{"compound": "VTa₃O₁₀", "space_group": "Pm, no. 6", "system": "ε_biax = +0.75% in the (100) plane", "method": "PBEsol", "lowest optical phonon at the zone centre (negative if imaginary) [cm⁻¹]": -158.1}
{"compound": "niobium monophosphide (NbP)", "space_group": "I4₁md, no. 109", "method": "PBEsol", "lowest optical phonon at the zone centre (negative if imaginary) [cm⁻¹]": 180.0}
{"compound": "ZrS2", "space_group": "P42/nmc", "method": "PET-MAD-S 1.6 (machine-learned potential)", "lowest optical phonon at the zone centre (negative if imaginary) [cm⁻¹]": -95.45}
{"compound": "WNb", "space_group": "Cmme, no. 67", "method": "MACE-MPA-0 (machine-learned potential)", "lowest optical phonon at the zone centre (negative if imaginary) [cm⁻¹]": 83.90}
{"compound": "Pb4SSe2Te", "space_group": "P3m1", "method": "PET-OMAD-S (machine-learned potential)", "lowest optical phonon at the zone centre (negative if imaginary) [cm⁻¹]": 23.75}
{"compound": "HfPbSi4N8", "space_group": "Pm", "method": "PET-OMAD-S (machine-learned potential)", "lowest optical phonon at the zone centre (negative if imaginary) [cm⁻¹]": -93.05}
{"compound": "AuBaTeF", "space_group": "P4/nmm, no. 129", "method": "PBEsol", "lowest optical phonon at the zone centre (negative if imaginary) [cm⁻¹]": -37.37}
{"compound": "Zn₅MnO₆", "space_group": "Cm, no. 8", "method": "rigid-ion Morse (force field)", "remark": "not the ground state", "lowest optical phonon at the zone centre (negative if imaginary) [cm⁻¹]": 87.59}
{"compound": "PbHfSr₂O₆", "space_group": "C2/m, no. 12", "method": "LDA", "lowest optical phonon at the zone centre (negative if imaginary) [cm⁻¹]": 50.26}
{"compound": "SC16 gallium monoarsenide", "space_group": "Pa3̄, no. 205", "method": "Tersoff (force field)", "lowest optical phonon at the zone centre (negative if imaginary) [cm⁻¹]": 49.25}
{"compound": "3R-moly disulfide", "method": "optB88-vdW", "lowest optical phonon at the zone centre (negative if imaginary) [cm⁻¹]": 274.3}
{"compound": "zinc-blende indium mononitride", "system": "ε_biax = -2% in the (001) plane", "method": "LDA", "lowest optical phonon at the zone centre (negative if imaginary) [cm⁻¹]": 467.5}
{"compound": "PtCoAl2", "space_group": "Fm-3m", "method": "PBEsol", "lowest optical phonon at the zone centre (negative if imaginary) [cm⁻¹]": 165.4}
{"compound": "SnSSe", "system": "sheet, under an in-plane biaxial strain of +3%", "method": "PET-OMAD-S (machine-learned potential)", "lowest optical phonon at the zone centre (negative if imaginary) [cm⁻¹]": 131.4}
{"compound": "MgSn3Zn2O6", "space_group": "Pm", "method": "MACE-MPA-0+D3(BJ) (machine-learned potential)", "lowest optical phonon at the zone centre (negative if imaginary) [cm⁻¹]": 54.17}
{"compound": "Na4SrS2F2", "space_group": "P4/mmm", "method": "PBE+D3(BJ)", "lowest optical phonon at the zone centre (negative if imaginary) [cm⁻¹]": -27.98}